Hf₂VSe₆ (C2/m) by rev-vdW-DF2 → net magnetic moment 0.13 μB/atom
ErZrCo₂ (Fm3̄m) by HSE06 hybrid DFT → net magnetic moment 1.10 μB/atom
MnCo₄Ni (P2/m) by r2SCAN meta-GGA → net magnetic moment 1.93 μB/atom
Mn₃Co₄Pt₃ (P3m1) by DFT (PBEsol) (remark: doubtful: the run may have ended in a false, metastable or unconverged electronic or spin state) → net magnetic moment 0.62 μB/atom